Na2MnF8 (space group Pnma); r²SCAN+rVV10; ΔE_f: -2.20 eV per atom
BiHf15N8 (space group Imm2, No. 44); r2SCAN; computed band gap: 0.00 eV